Simulation summary

Task: estimate the ωB97X-D3(BJ) result for gaseous C2F2 (name: difluoroacetylene).
Answer: E_ZPE 0.379 eV, ω_min (harmonic) 293 cm^-1 and highest harmonic vibrational frequency 2585 cm^-1

Task: estimate the rev-vdW-DF2//r²SCAN+rVV10 result for a full inhibitor layer of aniline (bound by aniline + OH* → C6H6N* + H2O) on amorphous TiO2 with 4.1 OH per 100 Å² of surface (1.46 nm² cell, 2.7 molecules per nm²) (remark: r2SCAN+rVV10 missed its lab check on layers' densities and losses; one patch of a glass that a learned potential made; the full layer is unfavourable at 200 °C and 100 Pa).
Answer: average energy change of the reaction per molecule 0.32 eV and reaction energy of re-inserting the least stable molecule into the layer 0.27 eV

Q: What does PBEsol give for the band of the Ge-H stretch of GeH bonded to three Ge (2 modes per cell) at the reacting site after the step SiH3CH3(g) → SiH2CH3* + H* (at two bonded surface atoms (bare Ge and bare Ge)) on Ge(110) covered with hydrogen except at the reacting site (1.4 nm² cell) (remark: the product may have lower forms)?
A: The intensity-weighted mean harmonic frequency is 1975 cm^-1.

Q: What does r²SCAN+rVV10 give for silicon-doped Hf0.5Zr0.5O2, antipolar orthorhombic phase (Pbca), dopant concentration 9.38% of cation sites (stress-free, one quasi-random Zr15Hf14Si3O64 cell) (remark: not checked against measurements)?
A: The shortest pseudocubic lattice parameter is 4.988 Å, the length of the middle pseudocubic axis is 5.073 Å and the longest cell edge in the pseudocubic setting is 5.182 Å.